First-principles data

| compound | system | method | result |
|---|---|---|---|
| gaseous P(OMe)3 | name: trimethoxyphosphine | ωB97X-D3(BJ) | center-to-ligand d_min(P–O) 1.610 Å; longest center-to-ligand P–O distance 1.644 Å; minimum O-P-O angle 96 deg; ∠(O–P–O)_max 103 deg |
| gaseous PO(OMe)2⁻ | singlet, anion of: dimethoxooxophosphorus | ωB97X-D3(BJ) | center-to-ligand d_min(P–O) 1.516 Å; longest center-to-ligand P–O distance 1.719 Å; minimum O-P-O angle 98 deg; ∠(O–P–O)_max 106 deg |
| gaseous PO2Cl⁺ | doublet, cation of: chlorodioxophosphorus | ωB97X-D3(BJ) | center-to-ligand d_min(P–O) 1.432 Å; longest center-to-ligand P–O distance 1.547 Å; P–Cl distance 1.891 Å; smallest chlorine–phosphorus–oxygen angle 107 deg; maximum Cl-P-O angle 130 deg; θ(O–P–O) 123 deg |
| gaseous PO2(OH)⁻ | doublet, anion of: hydroxodioxophosphorus | ωB97X-D3(BJ) | center-to-ligand d_min(P–O) 1.497 Å; longest center-to-ligand P–O distance 1.679 Å; minimum O-P-O angle 106 deg; ∠(O–P–O)_max 125 deg |